{"formula": "PaHCl6", "sg": "P-1", "xc": "r2SCAN+rVV10", "energy separation between the two highest valence bands [eV]": 0.18}
{"formula": "Gd10Si8O3", "sg": "P6/mmm", "xc": "DFT (r2SCAN)", "avg. Bader charge (Gd) [e]": 1.53, "avg. Bader charge (Si) [e]": -1.38, "avg. Bader charge (O) [e]": -1.42}
{"formula": "LiPaCl5", "sg": "C2/c", "xc": "r2SCAN+rVV10", "V/N [Å^3/atom]": 29.8}
{"formula": "Sr3GaN3", "sg": "Pnma", "xc": "DFT (r2SCAN)", "DOS effective mass md* of the conduction band [m_e]": 0.28, "conduction-band effective DOS at 300 K [cm⁻³]": 3.8e+18, "energy offset of the second conduction band from the first [eV]": 0.22, "hole effective mass [m_e]": 1.8, "density of states effective mass of holes [m_e]": 5.1, "VB effective density of states at 300 K [cm⁻³]": 2.9e+20}
{"formula": "Ca4Sb2N", "sg": "I4/mmm", "xc": "r2SCAN+rVV10", "total magnetic moment per atom [μB per atom]": 0.00}
{"formula": "Ag2RhIn", "sg": "P4/mmm", "xc": "DFT (r2SCAN)", "In 5p electron count per atom (filled states)": 2.2, "mean energy of the filled indium 5p states measured from the Fermi level [eV]": -3.76}
{"formula": "TiV2Ru", "sg": "Immm", "xc": "DFT (r2SCAN)", "EFG tensor eigenvalue Vzz for Ti [×10²¹ V/m²]": -1.46, "EFG asymmetry (Ti)": 0.95, "Ti quadrupolar coupling constant CQ (absolute value) [MHz]": 8.70, "highest-frequency Ti NQR line [MHz]": 1.68, "EFG tensor eigenvalue Vzz for V [×10²¹ V/m²]": -1.14, "EFG asymmetry (V)": 0.81}
{"formula": "LaFeSi2", "sg": "P21/m", "xc": "DFT (r2SCAN)", "V/N [Å^3/atom]": 18.5}